{"formula": "Ag1 Ge1 Na1 S2 Se1", "sg": "Cc", "xc": "r2SCAN+rVV10", "bulk modulus [GPa]": 35}
{"formula": "C15 Nb12 Ta4", "sg": "P3m1", "xc": "r2SCAN", "bulk modulus [GPa]": 299}
{"formula": "Ge1 Sb2 Te5", "sg": "C2/m", "xc": "r2SCAN+rVV10", "bulk modulus [GPa]": 18}
{"formula": "Br5 Mg2 P1 Zn2", "sg": "P2_1/m", "xc": "r2SCAN", "bulk modulus [GPa]": 29}